Within PBEsol, NaTl-type LiZn (remark: not checked against measurements) is found to have a resistivity–mean free path product, constant-λ approximation of 8.37 ×10⁻¹⁶ Ω m². W on Hf's site in HfZrO4 (Pc) (net spin 0 μB at charge +2 and 1 μB at charge +1) was studied in r²SCAN (remark: this method missed its lab check), where its (2+/+) defect level above the top of the valence band equals 2.45 eV and its (2+/+) defect level below the bottom of the conduction band equals 2.02 eV.